DFT results

1. La3SmFe2Ga2O12 [R32, No. 155]: r2SCAN meta-GGA (remark: 4f moments left out) maximum local moment m_max 3.83 μ_B, magnetic polarization J 0.00 T, E(lowest non-FM order) − E(FM) -177 meV per magnetic atom
2. (11-20) In4ZrS8 surface [R3m, No. 160]: r2SCAN+rVV10 specific surface energy 0.61 J m⁻²